Calculated properties

| crystal | case | functional | remark | ¹¹B quadrupolar coupling constant C_Q [MHz] | η_Q | Voronoi spin population of the atom [electrons] | s contribution to the site's PAW-sphere spin magnetisation [electrons] | l = 1 component of the spin population in the atom's PAW sphere [electrons] |
|---|---|---|---|---|---|---|---|---|
| h-BN | boron on the nitrogen site (BN), at the measured lattice, charge +1, spin 1/2, about C1 symmetry, nucleus: B with 2 N at 1.41 to 1.44 Å and 1 B at 1.83 Å, 1.83 Å from the atom with the most spin | HSE06 | the state is in doubt | 3.61 | 0.62 | 0.197 | 0.029 | 0.111 |